DFT results

r²SCAN gives Ca7CuPt2O12 in C2 a maximum spin magnetic moment on a single atom of 0.626 μB.